Simulation summary

formula; space group; theory; remark; energy of mixing from V5Al and Ti5Al in the Cmmm structure [meV/atom]
orthorhombic Al1 Ti2 V3; Amm2; PET-MAD-S 1.6 (machine-learned potential); doubtful: the cell and its end members may not have kept one structure; 40.16